Calculated properties

GGA-PBEsol gives Rh3PtAl4 (Pmmm) (at 1.5 GPa) a DOS within ~0.2 eV of E_F of 0.268 states/eV per atom.
r²SCAN gives Ba2AuP (Fm-3m) (+0.75% biaxial strain in the (111) plane) an E(ε) − E(0) of 0.734 meV per atom and an avg. in-plane stress (+ = tension) of 0.509 GPa.
AM05 predicts that Zr5MoN6 (P-6m2) has a calculated E_g of 0.00 eV.
r²SCAN+D3(BJ) gives HfZrS3Te (P3m1) an average volume per atom of 24.5 Å3/atom.
GGA-PBEsol gives BaPt3 (R-3m) a DOS within ~0.2 eV of E_F of 0.530 states/eV per atom, a G_VRH of 35.20 GPa, a Young's modulus (Voigt–Reuss–Hill average) of 93.09 GPa, a stiffness matrix element C11 of 279.1 GPa, a stiffness matrix element C12 of 83.18 GPa and a stiffness matrix element C13 of 4.22 GPa.
GGA-PBEsol gives Hf3Ru2Pt (P4/mmm) a B_0 of 204 GPa.
AK13 predicts that CsHSe (Pm) has an orientationally averaged electronic relative permittivity ε_r,∞ of 2.959 and a mean long-wavelength refractive index of 1.720.
r²SCAN gives rock-salt scandium monosulfide (Fm-3m) (ε_[001] = -0.75%, uniaxial) a DOS within ~0.2 eV of E_F of 0.511 states/eV per atom, a Fermi velocity averaged over the Fermi surface of 7.535 10⁵ m/s, an E(ε) − E(0) of 0.831 meV per atom and a uniaxial normal stress (compression negative) of -2.027 GPa.
GGA-PBEsol predicts that Sc2S3 (scandium(III) sulfide) (P21/m) has a lowest Γ-point phonon frequency excluding acoustic modes (imaginary reported as negative) of 79.80 cm^-1, an average lattice thermal conductivity at 300 K of 4.548 W/(m K) and a directionally averaged lattice thermal conductivity at 300 K without isotope scattering of 4.560 W/(m K).
RPA@r²SCAN gives Al3Y2GaN6 (P-6m2) an enthalpy of formation of -1.06 eV per atom.
HSE gives PdPbF6 (R-3) (+1% biaxial strain in the (0001) plane) (remark: doubtful: it relaxed to a cell whose proportions differ from the given one's by over 8%) a calculated E_g of 3.63 eV.
evGW@r²SCAN gives InPS3Se (P1) (ε_[001] = -1.5%, uniaxial) a calculated lowest direct bandgap of 4.026 eV.
r²SCAN+rVV10 gives CoCuZnAl (Cmm2) an average volume per atom of 12.0 Å3/atom.
PET-OMat-S (machine-learned potential) gives Mg2Rh3In (Cmmm) (ε_[100] = -0.75%, uniaxial) an E(ε) − E(0) of 0.475 meV per atom and a uniaxial normal stress (compression negative) of -1.278 GPa.
PET-MAD-S 1.6 (machine-learned potential) gives β-lutetium pyrosilicate (biaxially strained by -3% in the (100) plane) an E(ε) − E(0) of 14.62 meV per atom and an avg. in-plane stress (+ = tension) of -6.453 GPa.
GGA-PBEsol gives HfNbC2 (R-3m) (biaxially strained by +3% in the (11-20) plane) a bulk resistivity at room temperature of 24.4 μΩ-cm.
r²SCAN gives Sr3Ca5N4F4 (Cm) an average volume per atom of 16.9 Å3/atom.
r²SCAN gives KLaS2 (potassium lanthanum sulfide) (R-3m) (ε_[1-100] = +3%, uniaxial) a static relative permittivity of 12.5.
r²SCAN+rVV10 predicts that MgZr2O5 (Cmcm) has a m_e* of 1.58 m_e.
AM05 predicts that Fe6Al3VSi2 (Cmmm) (ε_[001] = -0.8%, uniaxial) has a DOS within ~0.4 eV of E_F of 0.753 states/eV per atom.
rev-vdW-DF2 predicts that Sr2AgZn (Amm2) has a lowest Γ-point phonon frequency excluding acoustic modes (imaginary reported as negative) of 79.92 cm^-1.
LDA predicts that Ca2PtAuN (P4/mmm) (using the Ca2NiAuN cell parameters) has a calculated E_g of 0.00 eV.
HSE predicts that Hf2Mo (I4/mmm) (using the Ti2Mo cell parameters) has a calculated E_g of 0.00 eV.
BEEF-vdW predicts that ScRh2Ni (P4/mmm) has a Debye temperature from elastic constants of 389.1 K.